Task: estimate the HSE06 result for substitutional N at the O site in a-InGaZnO with In:Ga:Zn = 3:1:1 (3-fold O site, pre-defect bonds to In of 2.09/2.12/2.15 Å) (remark: a learned potential made the glass; not checked against measurements, and a related check on crystals missed; one site in one model).
Answer: transition level above valence band (+1/-1) 1.93 eV

Q: What does ωB97M-V//ωB97X-D3(BJ) give for the gas-phase dissociation SnHEt2⁺ → SnHEt + C2H5⁺ (remark: not checked against measurements)?
A: The dissociation energy at 0 K is 3.04 eV.

Task: estimate the GGA-PBEsol result for N diffusion along the symmetric tilt grain boundary of hcp Ru with boundary plane (10$\bar{1}$1) and tilt axis [1$\bar{2}$10] (remark: the same calculation in r2SCAN missed its lab check).
Answer: energy of the substitutional N above the most stable state of N there 1.17 eV and energy of the interstitial N above the most stable state of N there 0.00 eV

Task: estimate the r2SCAN+rVV10 result for a MoS$_2$ monolayer with an H adatom density of 11.5 nm⁻² (simulation cell with a 1.40 nm² cross-section parallel to the surface) (remark: a rebuilt layer, which a real surface needn't reach).
Answer: shift of the vacuum level from the unmodified surface (against the potential deep in the slab) -0.40 eV